DFT results

When Ir(hfac)(CO)2 adsorbed on Ir(111) precovered with 23.0 B per nm² (1.61 nm² cell, hfac: hexafluoroacetylacetonate) is calculated with rev-vdW-DF2 (remark: the surface itself rearranges; the layer rearranges into a higher form than its reference, and a lower one may exist; the layer has a lower arrangement that the search missed; the search may have missed a lower arrangement of the layer), the net Bader charge of the adsorbate is -2.42 e, the ΔΦ_ads is 0.09 eV and the maximum harmonic vibrational wavenumber of the adsorbate is 2965 cm^-1.
When polar orthorhombic (Pca21) ZrO2 ((101) film at -2% biaxial strain, uniform polarization reversal through the tetragonal structure) is calculated with r²SCAN+rVV10, the volume per cation at the transition state is 33.58 Å^3 and the calculated energy gap (at the transition state) is 4.83 eV.
When a surface F atom (bonded to Hf, and to Hf of the adsorbate; level with the adsorbate-free surface's top heavy atom; one of 2 alike) beside intact adsorbed HfI4 on fluorinated (-111) facet of m-HfO2 (θ_F = 18.3 nm⁻²) (coverage 0.76 × 10¹⁴ cm⁻²) is calculated with PBEsol ΔSCF on r²SCAN+rVV10 geometries (remark: its lab check passed, but had no case like this; the surface is metastable, as it has a lower form; at best metastable, as a reacted form is lower; a bond of the surface opens), the EB(F 1s) (adsorbate-free surface E_vac = 0, calibrated to one experimental line) is 691.92 eV.
We ran rev-vdW-DF2 on surface-bound SiI2N(CH3)2 on silicon-terminated Mo5Si3(110) (remark: some starts fell apart, so it may be short-lived) and found that its shortest interfacial N–Mo bond, adsorbate N to surface Mo is 2.48 Å, its shortest interfacial Si–Mo bond, adsorbate Si to surface Mo is 2.45 Å, its largest C-N bond length inside the adsorbate is 1.49 Å, its nitrogen–silicon bond length in the adsorbate is 1.83 Å and its largest Si-I bond length inside the adsorbate is 2.61 Å.